{"compound": "BaLaAuO3", "space_group": "Cmcm, No. 63", "system": "holes", "method": "r2SCAN with spin–orbit coupling", "maximum S²σ/τ at 300 K [×10¹⁰ W/(m K² s)]": 14, "maximum S²σ/τ at 600 K [×10¹⁰ W/(m K² s)]": 20, "maximum S²σ/τ at 900 K [×10¹⁰ W/(m K² s)]": 21}
{"compound": "C4H10N2O10Zn", "space_group": "C2/c", "method": "r2SCAN+rVV10", "vibrational free energy F_vib at T = 50 K [meV atom⁻¹]": 191, "vibrational free energy F_vib at T = 100 K [meV atom⁻¹]": 189, "vibrational free energy F_vib at T = 200 K [meV atom⁻¹]": 182, "vibrational free energy F_vib at T = 298 K [meV atom⁻¹]": 172, "vibrational free energy F_vib at T = 600 K [meV atom⁻¹]": 118, "vibrational free energy F_vib at T = 1000 K [meV atom⁻¹]": 7}